Computed values

We ran DFT (r2SCAN) on the (10$\bar{1}$7) facet of rhombohedral Fe$_{3}$MnSc$_{2}$ (space group No. 166) and found that its E$_{surf}$ is 1.95 J/m2.
When tetragonal GaInMgS$_{4}$ (space group No. 82) is calculated with DFT (r2SCAN), the E$_{form}$ is -1.04 eV/atom.
We ran DFT (r2SCAN) on Nb4GaSnC2 (space group P-6m2) and found that its mean atomic volume is 15.2 A^3/atom.
We ran hybrid DFT (HSE06) on triclinic AuCd$_{15}$Hg$_{16}$O$_{16}$Se$_{16}$ (space group No. 1) and found that its calculated bandgap is 0.27 eV.
When tetragonal AlPt$_{6}$Ge (space group No. 121) (temperature: 1600) is calculated with PET-MAD, by classical dynamics, the mean linear thermal expansion coefficient from 300 to 1600 K by molecular dynamics with a universal interatomic potential is 17.2 10⁻⁶/K.
We ran DFT (r2SCAN) on monoclinic Co$_{2}$Fe$_{13}$ (space group No. 12) and found that its magnetization M is 2.53 μB/atom.
We ran r²SCAN+rVV10 on the (100) facet of orthorhombic BiSbS$_{3}$ (space group No. 62) and found that its E$_{surf}$ is 0.25 J/m2.
When rhombohedral AgPd$_{4}$ (space group No. 166) is calculated with DFT (r2SCAN), the shear modulus G is 51 GPa and the Young's modulus E is 138 GPa.
When monoclinic V$_{3}$ZrO$_{9}$ (space group No. 9) is calculated with r²SCAN+U, the magnetization M is 0.00 μB/atom.
When orthorhombic CaV$_{2}$O$_{10}$P$_{2}$ (space group No. 43) (element: V) is calculated with PBEsol+U+V, the mean Hubbard parameter U from linear-response calculations is 6.54 eV, the linear-response inter-site V averaged over the ligands is 1.33 eV and the PBEsol+U+V d-orbital weight at the VBM is 6 %.
When orthorhombic Ga$_{7}$Fe$_{5}$Nd (space group No. 44) is calculated with DFT (r2SCAN), the mean atomic volume is 14.9 A^3/atom.
When the (411) facet of cubic Sn$_{3}$Sc$_{4}$ (space group No. 220) is calculated with DFT-PBEsol, the E$_{surf}$ is 1.36 J/m2.
When orthorhombic Sc$_{2}$PbS$_{4}$ (space group No. 62) is calculated with DFT (r2SCAN), the magnetization M is 0.00 μB/atom.
We ran hybrid DFT (HSE06) on sulvanite (VCu$_{3}$S$_{4}$) and found that its calculated direct gap E$_{g}$^dir is 2.37 eV.
We ran DFT (r2SCAN) on stannite ZnCu$_{2}$SiTe$_{4}$ (space group No. 121) and found that its ρ is 5.71 g/cm3, its energy relative to competing phases is 12 meV per atom and its cohesive energy (E$_{coh}$) is 3.10 eV/atom. In the lab, ZnCu2SiTe4 (I-42m) shows a density of 5.77 g/cm³ (stannite, 300 K, X-ray).
We ran DFT (r2SCAN) on the (001) surface of Ni2Pd (space group I41/amd) and found that its work function Φ is 4.86 eV.